First-principles data

Within HSE06 hybrid DFT, a neutral Pd-on-Co antisite in La2CoPdC in P4/mmm (30-atom cell) is found to have an electronic density of states near the Fermi level (within about 0.4 eV) of 0.380 states/eV per atom.

Si$_\text{Mo}$ (q = 0) in vanadium tungsten molybdenum silicide (VW$_2$MoSi$_8$) in P4/mmm, No. 123 (simulation box of 48 atoms) was studied in r2SCAN meta-GGA, where its electronic density of states near the Fermi level (within about 0.4 eV) equals 0.244 states/eV per atom.

Within HSE06 hybrid DFT, Co$_\text{Ni}$ (site 4 of 4) in titanium molybdenum nickel silicide (TiMoNi$_4$Si$_9$) in Cm, No. 8 (1-in-12 replacement) is found to have an electronic density of states near the Fermi level (within about 0.4 eV) of 0.263 states/eV per atom.

intermetallic HfCdGa$_2$ in C2/m, No. 12 was studied in GGA-PBEsol, where its electronic density of states near the Fermi level (within about 0.4 eV) equals 0.318 states/eV per atom.

yttrium iron antimonide (Y$_6$FeSb$_2$) in P$\bar{6}$2m, No. 189 was studied in r2SCAN meta-GGA, where its electronic density of states near the Fermi level (within about 0.4 eV) equals 0.817 states/eV per atom, its degree of spin polarisation around E$_F$ equals -10.80 % and its largest atomic spin magnetic moment equals 2.481 μ_B.

Ga substituting for B in RuB2 in Pmmn (6.25% Ga) was studied in GGA-PBEsol, where its electronic density of states near the Fermi level (within about 0.4 eV) equals 0.270 states/eV per atom.

Within r2SCAN+SOC, V$_\text{Ta}$ (q = 0) in intermetallic TiTaRu$_6$ in P4/mmm, No. 123 (simulation box of 32 atoms) is found to have an electronic density of states near the Fermi level (within about 0.4 eV) of 1.190 states/eV per atom.

Within HSE06 hybrid DFT, V$_\text{As}$ (q = 0) in titanium arsenide (Ti$_5$As$_3$) in P6$_3$/mcm, No. 193 (simulation box of 32 atoms) is found to have an electronic density of states near the Fermi level (within about 0.4 eV) of 0.570 states/eV per atom.

La substituting for Ba in BaCuGe3 in I4mm (1 in 5) was studied in GGA-PBEsol, where its electronic density of states near the Fermi level (within about 0.4 eV) equals 0.282 states/eV per atom.

A neutral Ge vacancy (next to 5 Ge and 5 Mo) in Mo2SiGe3 in Cm (36-atom cell) was studied in GAM, where its electronic density of states near the Fermi level (within about 0.4 eV) equals 0.378 states/eV per atom.

Within HISS, Ga$_\text{Pt}$ (q = 0) in barium platinum gallium germanide (Ba$_2$Pt$_6$GaGe) in R$\bar{3}$m, No. 166 (simulation box of 30 atoms) is found to have an electronic density of states near the Fermi level (within about 0.4 eV) of 0.312 states/eV per atom.

Within SG4, Cu$_\text{Mo}$ (12-fold site) in molybdenum boride (Mo$_3$B$_2$) in P4/mbm, No. 127 (1-in-18 replacement) is found to have an electronic density of states near the Fermi level (within about 0.4 eV) of 0.478 states/eV per atom.